Within DFT-r2SCAN, a (001)-oriented Co2Dy4Mg3 surface [#10] is found to have a vacuum work function of 3.39 eV.

Within DFT-r2SCAN, a (0001)-oriented Au2Ga2Zn surface [#164] is found to have a vacuum work function of 4.63 eV.

Within r2SCAN+rVV10, a (010)-oriented Sc2SeSi surface [#63] is found to have a vacuum work function of 3.54 eV.

a (100)-oriented Se6Sn5 surface [#12] was studied in r2SCAN+rVV10, where its vacuum work function equals 4.97 eV.

The (11-20) surface of NbCu2 [P6/mmm] was studied in DFT-r2SCAN, where its vacuum work function equals 4.84 eV.

Within DFT-r2SCAN, a (20-1)-oriented Ge2Ru surface [#12] is found to have a vacuum work function of 4.86 eV.

a (100)-oriented Fe2GaMn surface [#139] was studied in DFT-r2SCAN, where its vacuum work function equals 4.01 eV.

Within DFT-r2SCAN, a (116)-oriented Cu6P5Sr2 surface [#139] is found to have a vacuum work function of 3.78 eV.

The (211) surface of B2 FeRh [Pm-3m] was studied in DFT-r2SCAN, where its vacuum work function equals 4.28 eV.

The (112) surface of V8MoCr2 [C2/m] was studied in DFT-r2SCAN, where its vacuum work function equals 4.65 eV.

Within DFT-r2SCAN, a (112)-oriented B4Mn2W surface [#71] is found to have a vacuum work function of 4.75 eV.

Within DFT-r2SCAN, a (210)-oriented Co2GaSn surface [#225] is found to have a vacuum work function of 4.40 eV.

The (100) surface of Lu6Ni2Sn [Immm] (no spin) was studied in DFT-r2SCAN, where its vacuum work function equals 3.01 eV.

The (20-3) surface of Sc5O7 [C2/m] was studied in DFT-r2SCAN, where its vacuum work function equals 3.39 eV.

a (301)-oriented B2CoMn2 surface [#127] was studied in DFT-r2SCAN, where its vacuum work function equals 4.68 eV.

a (11-20)-oriented MnSe6Ti3 surface [#148] was studied in DFT-r2SCAN, where its vacuum work function equals 5.09 eV.